First-principles data

At the r²SCAN level, Mn at the Σ3 (112)[1-10] symmetric tilt grain boundary (coherent twin) in bcc Mo (substituting for Mo, 1.37 solute atoms per nm²) (remark: the functionals differ on the solute's moment) shows a moment on the Mn solute atom of 3.32 Bohr magnetons.